First-principles data

We ran PBEsol on HSE06 geometries on a sulfur substitutional next to interstitial oxygen in diamond cubic Si (Fd-3m, no. 227) (charge +1, spin 1/2, about C1 symmetry, nucleus: S with 3 Si at 2.26 to 2.36 Å, part of the defect, 2.93 Å from the atom with the most spin) (remark: the isotropic part lacks core polarization) and found that its isotropic ³³S hyperfine coupling a is 129 MHz and its axial ³³S hyperfine coupling b (A∥ = a + 2b) is 0.85 MHz.